According to RPBE, Ge in Fd-3m ([100] compression with full transverse and shear relaxation) (remark: not checked against measurements) has an ideal compressive strength (first peak of the true stress) of 7.90 GPa and an engineering compressive strain at the peak stress of 16 %.
At the DFT (PBEsol) level, the aluminum nitride AlN in P6₃mc (wurtzite phase, under uniaxial compressive stress in the [10-10] direction) (remark: not checked against measurements) shows an ideal compressive strength (first peak of the true stress) of 29.7 GPa and an engineering compressive strain at the peak stress of 13 %.